First-principles data

At the r²SCAN level, substitutional Ag on the Ti site in amorphous Ti42Si8N50 (average over sites) (remark: not checked against measurements; a learned potential made the glass; other atoms move most in some hops; only 2 sites gave a value; sites were chosen for an easy hop of the host's atom) shows a relative activation energy for vacancy hopping vs Ti (barrier difference less binding) of -0.43 eV.